DFT results

r2SCAN+rVV10//rev-vdW-DF2 predicts that the reaction SiH2I2* → SiHI2* + H* on Ni/Si-terminated NiSi(111) precovered with 0.6 iPr-dad per nm² (1.54 nm² cell, iPr-dad: 1,4-diisopropyl-1,4-diazabutadiene) (remark: the same calculation in rev-vdW-DF2 missed its lab check on clean surfaces' barriers; a lower path, on which other bonds change too, may exist; further bonds break past the saddle) has a reverse barrier height, E<sub>b</sub>,rev, from products at infinite separation on the surface of 1.46 eV and an E<sub>TS</sub> − E(gas-phase reactant) of -0.84 eV.